Calculated properties

With r2SCAN+rVV10//rev-vdW-DF2, we obtain for SiH3 on Si-precovered (8.9 nm⁻²), Si-terminated Mo3Si(110) (1.35 nm² cell) (remark: the same calculation in rev-vdW-DF2 missed its lab check on clean surfaces) an E_f (vs. SiH4(g), H2(g)) of -0.87 eV and a shift in adsorption energy vs. the clean surface (positive if weaker) of 0.45 eV.
Calculations on Ni(CH3NC(CH3)NCH2) adsorbed on Al-terminated Ni2Al3(10-11) with RPBE//rev-vdW-DF2 (remark: the same calculation in rev-vdW-DF2 missed its lab check) yield a reaction energy to form it from solid nickel and gaseous CH4, NH3 and H2 of 4.04 eV.
With HISS, we obtain for V_O near the interface of orthorhombic HfO2 with its (100) face on amorphous SiO2 (4.5 Å into the orthorhombic HfO2 from interface 1, at a site bonded to 3 Hf, Fermi level at the VBM of orthorhombic HfO2, against O2 molecules) (remark: one site in one model; not checked against measurements) a formation energy (q = +1) of 2.11 eV, a formation energy (q = 0) of 6.99 eV, a formation energy (q = -1) of 13.26 eV and a formation energy (q = -2) of 19.23 eV.
Calculations on COOH on EtCp-precovered Rh(211) (1.7 EtCp/nm²) (1.78 nm² cell) with optB88-vdW//rev-vdW-DF2 (remark: the same calculation in rev-vdW-DF2 missed its lab check on clean surfaces) yield a formation energy w.r.t. H2O(g) + CH4(g) + H2(g) of 0.70 eV.
With r2SCAN+rVV10, we obtain for interstitial H near the interface of h-BN on monolayer WSe2 (0.5 Å into the monolayer WSe2 from interface 2, bonded to 1 N at charge +1, bonded to 1 B at charge -1, Fermi level at the VBM of monolayer WSe2, against H2 molecules) (remark: one site in one model; includes a wider rearrangement of the stack; not checked against measurements) a formation energy (q = 0) of 1.96 eV.
With r2SCAN, we obtain for an O vacancy holding one H in amorphous In-W oxide (In:W = 5:1) (mean over sites, Fermi level at the conduction band minimum, against ½O2 and ½H2) (remark: a learned potential made the glass; not checked against measurements; single trapped electrons weren't searched, and may be lower in hybrids; some of its traps are shallow in r2SCAN, and may ionise in a larger cell) a defect formation energy, q = -1 of 4.43 eV.
With RPBE//rev-vdW-DF2, we obtain for OH adsorbed on Ir(211) with a precoverage of 9.1 CO nm⁻² (1.09 nm² cell) (remark: the same calculation in rev-vdW-DF2 missed its lab check on clean surfaces) an E_f (vs. H2O(g), H2(g)) of 1.01 eV and a shift in adsorption energy vs. the clean surface (positive if weaker) of 1.30 eV.
With HISS, we obtain for the Ga_Si defect near the interface of SiO2 with the polar faces of GaN (2.5 Å into the amorphous SiO2 from interface 1, the Ga face, (0001), of GaN against SiO2, at a site bonded to 4 O, Fermi level at the VBM of GaN, against α-Ga and Si) (remark: one site in one model; a hybrid's energy for a metal is a doubtful reference; not checked against measurements) a formation energy (q = -1) of 7.21 eV.